Computed values

Formula, Symmetry, System, Theory, Largest shift of a host atom [Å]
GeSi6C, #38, "neutral vacant silicon site (next to 1 C), supercell size: 64 atoms", r2SCAN, 0.718